Computed values

Within r2SCAN meta-GGA, TeY2Zn2 [P-6m2] is found to have a bulk modulus B0 of 68 GPa. rhombohedral BaTiO3 [R3m] was studied in HSE06 hybrid DFT, where its magnetic moment equals 0.00 Bohr magnetons per atom. Within HSE06 hybrid DFT, Cu2HgS3SnTe [Cm] is found to have a calculated band gap Eg of 0.63 eV. A (010)-oriented surface of AlCo3Mn2 [Cmmm] was studied in r2SCAN meta-GGA, where its r2SCAN-calculated hydrogen adsorption energy ΔE_H equals -0.90 eV, its r2SCAN-calculated nitrogen adsorption energy ΔE_N equals -1.17 eV and its r2SCAN adsorption energy of H relative to that of N equals 0.27 eV.